formula; symmetry; case; method; remark; result
wurtzite AlN; P63mc; N on Al's site, in its lowest form at each charge; DFT (r2SCAN); not checked against measurements; "lowest principal value of the elastic dipole (positive if it expands the crystal) (charge +2, Fermi level at the valence band top) -19.3 eV; middle principal value of the elastic dipole (positive if it expands the crystal) (charge +2, Fermi level at the valence band top) -19.3 eV; highest principal value of the elastic dipole (positive if it expands the crystal) (charge +2, Fermi level at the valence band top) -0.7 eV"
aqueous cleavage of the Si-O bond of Si(OH)3-OB(OH)3⁻ (a cluster model of borosilicate glass) by water; -; +3 explicit H2O, pure H2O, associative, not the lowest path found; ωB97M-V/C-PCM//B3LYP-D4; this method missed its lab check; Gibbs energy barrier at 25 °C (largest rise from the reactants or any minimum reached first) 126.8 kJ/mol